## isolated slab with 5 metal-atom layers built from bulk P42/nmc Hf0.5Zr0.5O2 in the (101) orientation, indexed on a 3.6 × 3.6 × 5.2 Å cell, Hf and Zr in alternate planes, in-plane lattice relaxed, with areas as cut, bare
r2SCAN+rVV10 results
remark: not checked against measurements
interplanar spacing of cation planes 1 and 2, indexed from the surface with the higher vacuum energy level: 3.021 angstrom
interplanar spacing of cation planes 2 and 3, indexed from the surface with the higher vacuum energy level: 3.091 angstrom
interplanar spacing of cation planes 3 and 4, indexed from the surface with the higher vacuum energy level: 3.090 angstrom
interplanar spacing of cation planes 4 and 5, indexed from the surface with the higher vacuum energy level: 3.006 angstrom

## Pca2_1 ZrO2 (010) slab in vacuum (6 cation layers), polar axis c, with 1 HCl taken up on each face per 27 Å² cell
r2SCAN+rVV10 results
remark: not checked against measurements
interlayer separation Δz between cation planes 1 and 2 (plane 1 at the surface, two-face average): 2.334 angstrom
interlayer separation Δz between cation planes 2 and 3 (plane 1 at the surface, two-face average): 2.710 angstrom
interlayer separation Δz between cation planes 3 and 4 (plane 1 at the surface, two-face average): 2.348 angstrom

## freestanding (011)-oriented monoclinic HfO2 (P21/c) thin film with a thickness of 5 cation layers, bare
r2SCAN+rVV10 results
remark: not checked against measurements
interplanar spacing of cation planes 1 and 2, indexed from the surface with the higher vacuum energy level: 2.078 angstrom
interplanar spacing of cation planes 2 and 3, indexed from the surface with the higher vacuum energy level: 1.500 angstrom
interplanar spacing of cation planes 3 and 4, indexed from the surface with the higher vacuum energy level: 2.258 angstrom
interplanar spacing of cation planes 4 and 5, indexed from the surface with the higher vacuum energy level: 1.265 angstrom